First-principles data

ordered PbSn<sub>0.5</sub>Ge<sub>0.5</sub> (P-4m2) was studied in rVV10, where its density of states within about 0.2 eV of the Fermi energy equals 0.216 states/eV per atom and its mean Fermi velocity ⟨v<sub>F</sub>⟩ equals 6.982 10⁵ m/s.

VSnS<sub>4</sub> (P-6m2) was studied in PBE+D3(BJ), where its density of states within about 0.2 eV of the Fermi energy equals 0.481 states/eV per atom, its degree of spin polarisation around E<sub>F</sub> equals -52.16 % and its largest on-site spin moment equals 0.659 μ_B.

Within r²SCAN, Ag5AsBr2 (R-3m, no. 166) is found to have a density of states within about 0.2 eV of the Fermi energy of 0.158 states/eV per atom.

Within PBEsol, SnCu<sub>2</sub>MgSe<sub>4</sub> (C2/m) is found to have a density of states within about 0.2 eV of the Fermi energy of 0.413 states/eV per atom.